Computed values

Task: estimate the PBEsol+U+V (U and V by linear response) result for sodium vanadium tungsten chloride (NaVWCl₆) (P312) (element: W).
Answer: maximum atomic moment m_max within PBEsol+U+V 2.46 Bohr magnetons

Task: estimate the PBEsol+U+V (U and V by linear response) result for rubidium silver manganese selenide (RbAgMn₃Se₄) (P2) (element: Mn).
Answer: maximum atomic moment m_max within PBEsol+U+V 4.40 Bohr magnetons

Q: What does PBEsol+U+V (U and V by linear response) give for O4 Si1 V2 (Fd3̄m) (element: V)?
A: The maximum atomic moment m_max within PBEsol+U+V is 2.23 Bohr magnetons.

Q: What does PBEsol+U+V (U and V by linear response) give for KLaTc2O6 (Pmma) (element: Tc)?
A: The maximum atomic moment m_max within PBEsol+U+V is 1.51 Bohr magnetons.

Q: What does PBEsol+U+V (U and V by linear response) give for copper chromium oxide (CuCr₂O₄) (I4₁/amd) (element: Cu)?
A: The maximum atomic moment m_max within PBEsol+U+V is 2.49 Bohr magnetons.

Q: What does PBEsol+U+V (U and V by linear response) give for Cl11 Mo3 O3 (P1) (element: Mo)?
A: The maximum atomic moment m_max within PBEsol+U+V is 0.37 Bohr magnetons.

Q: What does PBEsol+U+V (U and V by linear response) give for Fe2 Ge1 O5 (P1) (element: Fe)?
A: The maximum atomic moment m_max within PBEsol+U+V is 3.89 Bohr magnetons.

Task: estimate the PBEsol+U+V (U and V by linear response) result for lithium nickel tungsten chloride (LiNiWCl₆) (P222₁) (element: W).
Answer: maximum atomic moment m_max within PBEsol+U+V 1.70 Bohr magnetons